{"compound": "orthorhombic HfSi(001) on top of rhombohedral Ge4As2Te7(0001)", "method": "r2SCAN+rVV10 with HSE06 band edges", "remark": "this method failed a lab check: a barrier's change between two metals on one substrate", "hole barrier [eV]": 0.06}
{"compound": "amorphous Al0.7Zr0.3ON0.43/GaN", "method": "r2SCAN with hybrid band edges", "remark": "a learned potential made the glass", "hole barrier [eV]": 0.349}